r2SCAN+rVV10 predicts that the band of the Si-N stretch of NH2 bonded to Si (mixed with the motion of the slab's own bonds; 4 modes per cell) on Si(100)-2×1 saturated with one NH2 and one H per dimer (NH2 groups aligned on one side of the row) (A_cell = 1.2 nm²) has a harmonic frequency ω of the band's lowest-frequency mode of 794 cm^-1 and a harmonic frequency ω of the band's highest-frequency mode of 816 cm^-1.